At the DFT (r2SCAN) level, orthorhombic AgVOSe (Pmm2) shows a density of states within about 0.2 eV of the Fermi level of 0.357 states/eV per atom, a mean Fermi velocity of 2.941 10⁵ m/s, a spin polarisation near the Fermi level of 88.32 % and a largest spin moment on one atom of 1.914 μB.
According to DFT (r2SCAN), rhombohedral Ta2CS (R-3m) (-3.6% biaxial strain in the (10-10) plane, other dimensions held) has a density of states within about 0.2 eV of the Fermi level of 0.315 states/eV per atom, a mean Fermi velocity of 6.293 10⁵ m/s, an energy relative to the unstrained cell of 63.61 meV/atom and a mean in-plane stress, positive in tension of -22.48 GPa.
At the DFT (PBEsol) level, TiNbCo6 (P-6m2) (+1.5% shear strain between [0001] and [1-100]) shows a density of states within about 0.2 eV of the Fermi level of 1.167 states/eV per atom, a largest spin moment on one atom of 0.000 μB, an energy relative to the unstrained cell of 0.905 meV/atom and a shear stress of 1.676 GPa.
According to DFT-LDA, SnIn2Te4 (I-4m2) has a density of states within about 0.2 eV of the Fermi level of 0.509 states/eV per atom.
At the DFT (r2SCAN) level, rhombohedral ZrVN2 (R-3m) (at 8 GPa) shows a density of states within about 0.2 eV of the Fermi level of 0.466 states/eV per atom and a mean Fermi velocity of 4.465 10⁵ m/s.
At the r2SCAN+rVV10 level, orthorhombic MoIrCoNi (Pmmm) shows a density of states within about 0.2 eV of the Fermi level of 0.984 states/eV per atom and a mean Fermi velocity of 2.587 10⁵ m/s.
According to DFT (PBE), Mn2FeNi (P4/mmm) (remark: doubtful) has a density of states within about 0.2 eV of the Fermi level of 1.473 states/eV per atom and a mean Fermi velocity of 2.531 10⁵ m/s.
At the DFT (PBEsol) level, NbW2Mo2 (Fmm2) shows a density of states within about 0.2 eV of the Fermi level of 0.478 states/eV per atom.
At the DFT (PBE) level, monoclinic ordered In2S1.5Te1.5 (C2/m) shows a density of states within about 0.2 eV of the Fermi level of 0.171 states/eV per atom.
According to DFT (PBE), tetragonal IrCoAl2 (P4/mmm) (-1% uniaxial strain along [110]) has a density of states within about 0.2 eV of the Fermi level of 0.260 states/eV per atom, a mean Fermi velocity of 4.812 10⁵ m/s, a spin polarisation near the Fermi level of 33.79 % and a largest spin moment on one atom of 0.370 μB.
At the MS2 level, β-tin Si (remark: doubtful: it relaxed to a cell whose proportions differ from the given one's by over 8%) shows a density of states within about 0.2 eV of the Fermi level of 0.319 states/eV per atom and a mean Fermi velocity of 12.72 10⁵ m/s.
At the rev-vdW-DF2 level, cubic YCd3 (Fm-3m) shows a density of states within about 0.2 eV of the Fermi level of 0.337 states/eV per atom, a mean Fermi velocity of 8.034 10⁵ m/s, a shear modulus (Hill average) of 22.38 GPa, a Young's modulus (Hill average) of 59.66 GPa, an elastic constant C11 of 74.37 GPa and an elastic constant C12 of 52.07 GPa.
According to DFT (r2SCAN), TaMo7 (P2/m) has a density of states within about 0.2 eV of the Fermi level of 0.519 states/eV per atom.
At the DFT-LDA level, trigonal HfSi3C2Ge2 (P3m1) shows a density of states within about 0.2 eV of the Fermi level of 0.341 states/eV per atom.
According to DFT (PBE), trigonal TaSiC2 (P3m1) (-0.5% biaxial strain in the (0001) plane) has a density of states within about 0.2 eV of the Fermi level of 0.218 states/eV per atom.
At the DFT (r2SCAN) level, cubic ScAg (Pm-3m) (on the lattice of LaAg) shows a density of states within about 0.2 eV of the Fermi level of 1.034 states/eV per atom.